Compound  Symmetry  Case  Theory  Remark  Result
LaFe₂Si  -  slab cut parallel to the (11-20) plane, ca. 8 Å thick, in the ordered crystal's own setting, outermost Fe sites occupied by Ni  DFT-PBEsol  -  density of states within about 0.2 eV of the Fermi level 1.043 states/eV per atom; spin polarisation near the Fermi level -20.94 %; largest spin moment on one atom 1.483 μB
YIr2P2  -  (100) film, about 8 Å thick (on the ordered crystal's own axes)  DFT-PBEsol  -  density of states within about 0.2 eV of the Fermi level 0.494 states/eV per atom
YGa3  Pm-3m  (111) surface, 14.6 Å film  DFT-PBEsol  -  density of states within about 0.2 eV of the Fermi level 0.353 states/eV per atom
Ag₄Cu  C2/m  -  BEEF-vdW  -  density of states within about 0.2 eV of the Fermi level 0.262 states/eV per atom
BaZnIn  C2/m  (010) slab, 5.0 Å thick layer  DFT (LDA)  -  density of states within about 0.2 eV of the Fermi level 0.750 states/eV per atom
Zr₂Ta₃Si₄  P2₁/c  (010) slab, 6.8 Å thick layer  hybrid DFT (HSE06)  -  density of states within about 0.2 eV of the Fermi level 0.472 states/eV per atom
Hf2Zr2TiN5  I4mm  (110) surface, 9.0 Å film  r²SCAN+SOC  -  density of states within about 0.2 eV of the Fermi level 0.414 states/eV per atom
AgIn₄  I4/m  (110) slab, 19.5 Å thick layer  mTASK  doubtful: the k-mesh, or the interpolation on it, may be too coarse  density of states within about 0.2 eV of the Fermi level 0.372 states/eV per atom